{"formula": "PtSTe/Mo0.25W0.75Se2 van der Waals heterostructure", "xc": "r2SCAN+rVV10", "binding energy [meV/Å²]": 16.0, "spacing [Å]": 3.69, "interface dipole [eV]": -0.0655}
{"formula": "GeH/In2Se3-up van der Waals heterostructure", "xc": "r2SCAN+rVV10", "remark": "unreliable, as it has next to no gap", "binding energy [meV/Å²]": 8.60, "spacing [Å]": 2.70, "interface dipole [eV]": -0.518}
{"formula": "WTeS on HfSe2", "xc": "r2SCAN+rVV10", "binding energy [meV/Å²]": 15.6, "spacing [Å]": 3.40, "interface dipole [eV]": 0.000666}
{"formula": "In2Se3-tet on Bi2Te2S", "xc": "r2SCAN+rVV10", "binding energy [meV/Å²]": 13.1, "spacing [Å]": 3.51, "interface dipole [eV]": 0.0312}
{"formula": "Mo0.5W0.5S2 on SnSe2", "xc": "r2SCAN+rVV10", "binding energy [meV/Å²]": 15.1, "spacing [Å]": 3.44, "interface dipole [eV]": 0.0197}
{"formula": "PtTeSe/PtSe2 van der Waals heterostructure", "xc": "r2SCAN+rVV10", "binding energy [meV/Å²]": 15.5, "spacing [Å]": 3.33, "interface dipole [eV]": 0.108}
{"formula": "MoTe2/MgAl2S4 van der Waals heterostructure", "xc": "r2SCAN+rVV10", "binding energy [meV/Å²]": 14.1, "spacing [Å]": 3.73, "interface dipole [eV]": 0.102}
{"formula": "ZrS2/PtSeS van der Waals heterostructure", "xc": "r2SCAN+rVV10", "binding energy [meV/Å²]": 14.4, "spacing [Å]": 3.27, "interface dipole [eV]": 0.0204}